Computed values

Within r2SCAN+rVV10, one Kr atom in HfO2 in the amorphous state (at rest in the lowest-energy site of one cell, centered 0.35 Å from the nearest atom of the pristine glass, shortest contact Kr–O 2.79 Å) (remark: a learned potential made the glass; bonds of the glass change) is found to have a Bader charge of Kr of 0.01 e, a largest displacement of an atom of the glass of 3.40 Å, a strain energy of the glass of 2.08 eV and a strain energy that stays once the gas is removed of 1.64 eV.

Within rev-vdW-DF2, SiBr2CH3 adsorbed on Si/Ti-terminated C54-TiSi2(131) (axes a < b < c) (remark: some starts fell apart, so it may be short-lived) is found to have a net Bader charge on the adsorbate of -0.73 e, a work function change on adsorption (one adsorbate per 1.11 nm²) of 0.04 eV and a highest harmonic wavenumber of the adsorbate of 3042 cm-1.

Within HSE06 on r2SCAN geometries, an O atom (bonded to 1 In and 3 Zn at 1.98 to 2.10 Å) in amorphous indium-zinc oxide (1:1 In:Zn) (defect-free quenched configuration #3) (remark: such values missed their lab check; a learned potential made the glass; the sign means little, as η is near 1) is found to have a quadrupole coupling C_Q of ¹⁷O of 2.18 MHz.

Pd2CaP2 (I4/mmm, tetragonal) (single-crystalline, (111) top surface, I ∥ [1-10], specularity parameter p = 0 at all surfaces) was studied in r2SCAN + a Boltzmann size-effect model (remark: not checked against measurements; its bulk resistivity comes from a calculation that missed its lab check), where its square-wire resistivity at 295 K (5 nm wide) equals 68.8 μΩ cm, its square-wire resistivity at 295 K (10 nm wide) equals 50.3 μΩ cm and its square-wire resistivity at 295 K (20 nm wide) equals 40.6 μΩ cm.

AlMe3 adsorbed on bare α-quartz SiO2(0001), closed by siloxane bridges (adsorbed without dissociation, 0.70/nm²) was studied in r2SCAN+rVV10, where its deformation energy of the surface equals 0.06 eV, its deformation energy of the adsorbate equals 0.12 eV, its interaction energy of the deformed adsorbate and surface equals -0.75 eV and its nonlocal dispersion term of the adsorption energy equals -0.31 eV.

Within r2SCAN, a free-standing (110) nanofilm (thickness 0.65 nm) of zirconium nitride (ZrN) (Fm-3m, cubic) (conduction along [1-10] at 300 K, 4 atomic planes thick) (remark: not checked against measurements; magnetic here, unlike the bulk, perhaps spuriously; functionals differ widely on its moments) is found to have a ballistic conductance per width of 6.53 G₀/nm, a ballistic conductance per cross-sectional area of 0.781 ×10¹⁵ S/m², a ratio to the bulk's ballistic conductance per area of 0.692, a ratio to the bulk's conductivity (at the same constant relaxation time) of 0.375 and a share of the ballistic conductance in the majority spin channel of 63 %.

Within r2SCAN with HSE06 band edges, the Mo_i defect in α-alumina (remark: a lower state may be missing; less sure for a partly filled d or f shell; the host's gap may be too narrow) is found to have a transition level above valence band (+1/0) of 6.07 eV and a transition level below conduction band (+1/0) of 2.04 eV.

Within optB88-vdW//rev-vdW-DF2, the (11-20) surface of Ni2Al3 (P-3m1) (axes: 4.0 × 4.0 × 4.9 Å) (remark: not checked against measurements) is found to have a surface energy of 1.73 J/m2.

Within LAK + Boltzmann transport with a constant relaxation time, Zn3Ni2Ge (Fd-3m, cubic) (after r2SCAN structural relaxation) (remark: the same calculation in r2SCAN missed its lab check on Hall coefficients for a constant mean free path) is found to have an ordinary weak-field Hall coefficient at 295 K (negative if electron-like) of 2.21 ×10⁻¹⁰ m³/C.

the gas-phase dissociative ionization e⁻ + Mo(NtBu)Me2 → Mo(NtBu)Me⁺ + CH3 + 2 e⁻ was studied in B2GP-PLYP-D3(BJ)//ωB97X-D3(BJ) (remark: not checked against measurements; spin-contaminated), where its thermochemical threshold energy at 0 K equals 8.95 eV.

Within PBEsol, the migration of a lattice Al atom into a neighboring V_Al site in YAl3 (P63/mmc, hexagonal) (jump distance 2.78 Å, fractional displacement (0.14, -0.14, 0.5)) (remark: not checked against measurements) is found to have an energy barrier of 0.83 eV.

Within PBEsol, the band of the bend of NH bonded to two Si (one mode per cell) at the reacting site before the step N-H* + SiH3(NiPr2) → N-SiH3* + HNiPr2 on β-Si3N4(0001) with surface densities of 6.0 nm⁻² for NH2 and 6.0 nm⁻² for NH (supercell cross-section 1.5 nm²) (remark: not checked against measurements) is found to have an infrared intensity (per cell, field normal to the surface) of 9.4 km/mol.

Within r2SCAN, B at the Σ7 (321)[-111] symmetric tilt grain boundary in bcc Mo (1 solute atom per 0.93 nm²) (remark: not checked against measurements) is found to have a free-surface segregation energy from an interstitial site in bulk Mo (negative if bound) (solute at its most stable site on either fracture surface) of -2.27 eV.

the gas-phase electron-impact dissociative ionization SnF2Cl2 + e⁻ → F⁺ + SnFCl2 + 2e⁻ was studied in ωB97M-V//ωB97X-D3(BJ) (remark: not checked against measurements), where its thermochemical threshold energy at 0 K equals 22.02 eV.

the gas-phase reaction Rh(iPr-amd)3 + NH3 → Rh(NH2)(iPr-amd)2 + HiPr-amd (iPr-amd: N,N'-diisopropylacetamidinato) was studied in PBE0-D3(BJ) (remark: not checked against measurements), where its reaction enthalpy at 298 K equals 131.2 kJ/mol and its reaction entropy at 298 K and 1 bar equals 101 J/(mol K).

Within PBE0-D3(BJ), the gas-phase reaction AuBr → Au + Br is found to have a Au-Br distance to the leaving ligand in the reactant of 2.335 Å, a total Wiberg-Mayer bond order to the leaving ligand of 0.91, a relaxed force constant of the bond that breaks of 220 N/m, a Bader charge on the leaving ligand in the reactant of -0.26 e and an electronic dissociation energy to unrelaxed fragments of 265 kJ/mol.

Carbon atoms randomly occupying nitrogen lattice sites in titanium nitride (TiN) (Fm-3m, cubic) (c = 12.0/100 per lattice site, or 24% relative to N sites only) was studied in LDA on PBEsol geometries, where its density of states at the Fermi level equals 0.37 states/(eV atom).

Within r2SCAN+rVV10//rev-vdW-DF2, ZnCl2 adsorbed on Co(0001) (remark: the same calculation in rev-vdW-DF2 missed its lab check; some starts fell apart, so it may be short-lived) is found to have an adsorption energy (negative if bound) of -1.78 eV and a formation energy (against Zn(s), HCl(g) and H2(g)) of -2.51 eV.

the gas-phase abstraction Ru(C6H6)(chd) + OH → Ru(cyclo[CH2CHCHCHCHCH])(C6H6) + H2O (chd: 1,3-cyclohexadiene) was studied in r2SCAN-D4//ωB97X-D3(BJ) (remark: the same calculation in ωB97M-V missed its lab check on activation energies; part of the path wasn't followed, so the barrier may be higher), where its activation enthalpy at 298 K (from separated reactants, doublet path) equals -94.3 kJ/mol.

Within HSE06, the P_O defect in magnesium oxide (MgO) (spin magnetic moments of 1 and 0 μB in charge states +4 and +3, respectively) (remark: it has rearranged away from the named sites; one charge is never the lowest (negative U); an unsure charge correction) is found to have a transition level above valence band (+4/+3) of 1.24 eV and a transition level below conduction band (+4/+3) of 5.30 eV.

the ligand-exchange pathway from PtCl2(CO)2 + AlI3 to PtClI(CO)2 + AlClI2 in the gas phase was studied in PBE0-D3(BJ)//ωB97X-D3(BJ) (remark: not checked against measurements), where its reaction enthalpy at 298 K equals -45.2 kJ/mol.

the gas-phase oxidative addition RhCl(CO) + CH3OH → RhH(CH3O)Cl(CO) was studied in transition-state theory with Eckart tunneling on r2SCAN-D4//ωB97X-D3(BJ) (remark: the same calculation in ωB97M-V missed its lab check on rates; needs a change of spin, so may be far slower; may be far slower at low pressure), where its log10 of the rate constant in cm³ molecule⁻¹ s⁻¹ (100 °C, singlet path, high-pressure limit) equals -12.8, its log10 of the rate constant in cm³ molecule⁻¹ s⁻¹ (200 °C, singlet path, high-pressure limit) equals -13.0, its log10 of the rate constant in cm³ molecule⁻¹ s⁻¹ (300 °C, singlet path, high-pressure limit) equals -13.1 and its log10 of the rate constant in cm³ molecule⁻¹ s⁻¹ (400 °C, singlet path, high-pressure limit) equals -13.2.

A Zn atom (neighbours O at 1.92, 1.92, 1.92 and 2.27 Å; nearest metal Ga at 3.09 Å; 2.8 Å from the defect) at interstitial H (charge +1; as a hydroxyl; nearest metals In at 2.6 Å, In at 2.6 Å, Zn at 2.8 Å, Ga at 3.0 Å and Ga at 3.0 Å) in InGaZnO4 (amorphous, low density, 5.53 g/cm³) was studied in LAK on r2SCAN geometries (remark: such values missed their lab check; a learned potential made the glass), where its quadrupole coupling C_Q of ⁶⁷Zn equals 33.2 MHz and its field-gradient asymmetry η equals 0.20.

Within r2SCAN-D4//ωB97X-D3(BJ), the gas-phase dissociative electron attachment e⁻ + InMe2(nBu) → InMe2 + nBu⁻ (remark: not checked against measurements) is found to have a thermochemical threshold energy at 0 K of 2.43 eV.